Computed values

Formula & Symmetry & System & Theory & Remark & Initial-state Al 2p binding-energy shift from the perfect crystal (one atom 1.1 Å from the defect's centre) [eV] & Initial-state Al 2p binding-energy shift from the perfect crystal (mean over 3 atoms 3.1 Å from the defect's centre) [eV] & Initial-state Al 2p binding-energy shift from the perfect crystal (one atom 3.4 Å from the defect's centre) [eV] & Initial-state Al 2p binding-energy shift from the perfect crystal (one atom 3.7 Å from the defect's centre) [eV] \\
\hline
alpha-alumina & R-3c & interstitial iridium (Ir$_{i}$), charge +3 & DFT-r2SCAN & such values missed their lab check, which had only other elements; metastable, as the same atoms form a lower defect & 1.88 & 1.25 & 1.30 & 1.35 \\